r²SCAN+rVV10 gives RbCuHfTe2S [Cmcm] an average atomic basin volume of rubidium from Bader analysis of 26.5 Å3, an average atomic basin volume of copper from Bader analysis of 13.8 Å3, an average atomic basin volume of hafnium from Bader analysis of 14.1 Å3, an average atomic basin volume of tellurium from Bader analysis of 39.9 Å3 and an average atomic basin volume of sulfur from Bader analysis of 25.9 Å3.
r²SCAN predicts that V4Rh2Pt3 [C2/m, No. 12] has a magnetization M of 0.00 μ_B/atom.